Formula & Symmetry & Theory & Volume [Å³/atom] \\
\hline
Lu2Ta3N4 & P63/mmc & DFT (r2SCAN) & 12.4 \\